Rb2AgSbI6 [P-3] by r²SCAN+rVV10 => atomic volume 40.8 Å^3/atom
rubidium niobate (RbNbO3) [I4/m] by DFT-r2SCAN => formation energy per atom -2.57 eV/atom
PbBiCuFe2S6 [Cm] by DFT-r2SCAN => maximum local moment m_max 3.44 μ_B, net magnetization 0.00 T, energetic preference for ferromagnetism over the lowest-lying alternative ordering -389 meV per magnetic atom
Pb2Mg5Se7 [C2/m] by DFT-HSE06 => computed Eg^dir 2.54 eV
LaEuNi2O6 [Pmc2_1] by DFT-PBE => bulk modulus K 169 GPa
lithium calcium silicate (Li2CaSiO4) [I-42m] by HSEsol => computed electronic band gap 7.28 eV
mercury (Hg) [P4_132] by DFT-r2SCAN => crystal density 11.76 g/cm3, ΔE vs. competing phases 7 meV/atom, E_coh per atom 0.46 eV/atom; vs experiment: Hg (solid, R-3m): density 14.19 g/cm³ (solid, below melting point), cohesive energy 15.45 kcal/mol (heat of sublimation at 0 K)
NaTlPo [Pnma] by r²SCAN+rVV10 => shear modulus of elasticity 10.5 GPa, Young's modulus 27.1 GPa
Cs2BeSiS4 [F222] by DFT-PBE => formation energy per atom -1.16 eV/atom
beryllium phosphide (Be3P2) [I-42d] by diffusion Monte Carlo on cohesion (with LDA's fixed nodes, against r²SCAN) => DMC correction to the cohesive energy -0.31 eV/atom
lithium ozonide (LiO3) [Imm2] by r²SCAN+rVV10 => bulk modulus K 49 GPa
nickel metaphosphate (NiP2O6) [C2/c] by r²SCAN+U => computed Eg^dir 4.78 eV